{"formula": "amorphous HfO2 surface with an OH density of 6.7 nm⁻²", "case": "reaction O-[C4H12NSi]* + Hf(NEtMe)4 → O-Hf(NEtMe)3* + [C4H12NSi]NEtMe (Hf(NEtMe)4 = tetrakis(ethylmethylamido)hafnium) at a full inhibitor layer of bis(dimethylamino)dimethylsilane (bound by SiMe2(NMe2)2 + H* → SiC4H12N* + C2H7N; 1.7 per nm²), less one molecule per cell,, A = 1.19 nm² per cell", "xc": "rev-vdW-DF2//r2SCAN+rVV10", "remark": "not checked against measurements; one patch of a glass that a learned potential made", "energy of the adsorbed products relative to the separated reactants [eV]": -0.33, "reaction energy including product desorption, relative to the separated reactants [eV]": -0.19}
{"formula": "surface reaction CH3NH_ads → CH3N_ads + H_ads on single-crystal Mo(111)", "xc": "RPBE//rev-vdW-DF2", "remark": "not checked against measurements", "reaction energy E_rxn, non-interacting separate adsorbates [eV]": -0.02}